1. single Ga_Co defect in the first atomic layer of CoSi₂(110) (Co/Si termination): r2SCAN+rVV10 on rescaled rev-vdW-DF2 geometries (remark: the same calculation in rev-vdW-DF2 missed its lab check on pure metals) substitution energy (Ga taken from gaseous GaH3 minus 3/2 H2, Co returned to ferromagnetic solid Co) -1.19 eV, segregation energy (from the like site 3.8 Å deep, negative if this site is favored) -1.85 eV
2. Mo in place of one Si atom in the top plane of the Si/Ti-terminated TiSi(210) surface, axes b < c < a: RPBE on rescaled rev-vdW-DF2 geometries (remark: the same calculation in rev-vdW-DF2 missed its lab check on pure metals) substitution energy (Mo taken from solid Mo, Si returned to solid Si) 2.74 eV, segregation energy (from the like site 5.0 Å deep, negative if this site is favored) 0.02 eV